DFT results

Calculations on orthorhombic Ir2Y2Zr (Immm) with DFT (r2SCAN) yield an interband part of Im ε(ω) at a photon energy of 3 eV of 13 and an interband part of Im ε(ω) at a photon energy of 5 eV of 7.7.

With DFT (r2SCAN), we obtain for orthorhombic AlGaZnZr (Pmmm) (remark: metallic, and in good metals electrons carry most of the heat) a κe (Wiedemann–Franz, 300 K) of 100 W m-1 K-1, a Pugh ratio (K/G) of 1.39, a vl of 5.91 km/s, a shear-wave speed cs of 3.59 km/s, an average acoustic velocity of 3.96 km/s, a Debye temperature TD of 463 K and a minimum lattice thermal conductivity of 1.1 W m-1 K-1.

Calculations on orthorhombic Au4Ca3Sr3 (Amm2) with DFT (r2SCAN) yield a mean Bader charge on strontium atoms of 1.29 e, a mean Bader charge on calcium atoms of 1.02 e and a mean Bader charge on gold atoms of -1.73 e.

With DFT (r2SCAN), we obtain for triclinic Ac2AgO8Pu (P-1) a formation energy per atom of -2.48 eV atom⁻¹.

Calculations on Ag4Zn5Al2 (P2/m) with DFT (r2SCAN) yield a plasma energy of 6.04 eV, a Fermi velocity vF (rms) of 9.89 ×10⁵ m/s, an interconnect figure of merit ρλ of 14.2 ×10⁻¹⁶ Ω m², a lowest plasma frequency ωp of 5.86 eV, a largest intraband plasma frequency of 6.25 eV and a ρλ product along the best axis of 13.6 ×10⁻¹⁶ Ω m².

With DFT (r2SCAN), we obtain for MnNiZn2 (Fm-3m) a local magnetic moment on Mn of 3.69 μB, a local magnetic moment on Ni of 0.25 μB and a local magnetic moment on Zn of -0.04 μB.

Calculations on orthorhombic SbTe2 (Cmce) with r²SCAN+rVV10 yield a DOS at EF with SOC of 0.50 per eV per atom.

With hybrid DFT (HSE06), we obtain for monoclinic FSbSr (P2_1/m) a computed bandgap of 0.00 eV.

Calculations on trigonal Cl6CrLiSn (P-31c) with r²SCAN+U yield an occupation n_3d per Cr atom of 4.4, a band center ε_3d − E_VBM of occupied Cr states of -2.94 eV, an occupation n_5s per Sn atom of 1.9, a band center ε_5s − E_VBM of occupied Sn states of -4.74 eV, an occupation n_5p per Sn atom of 1.2 and an occupation n_3p per Cl atom of 5.5.

With DFT (r2SCAN), we obtain for tetragonal Au2HfPd6 (P4_2/mnm) a color coordinate L* of 78, a CIELAB a* of 2, a colour coordinate b* of 3 and a CIELAB chroma C* of 4.

Calculations on orthorhombic BMoNi (Pnma) with DFT (r2SCAN) yield an interband part of Im ε(ω) at a photon energy of 0.5 eV of 60, an interband part of Im ε(ω) at a photon energy of 0.75 eV of 39, an interband part of Im ε(ω) at a photon energy of 1 eV of 32, an interband part of Im ε(ω) at a photon energy of 1.25 eV of 37, an interband part of Im ε(ω) at a photon energy of 1.5 eV of 37 and an interband part of Im ε(ω) at a photon energy of 2 eV of 31.

With DFT (r2SCAN), we obtain for orthorhombic HfIr3Zr2 (Immm) a C44 of 95.3 GPa, a C55 of 55.0 GPa and a C66 of 109 GPa.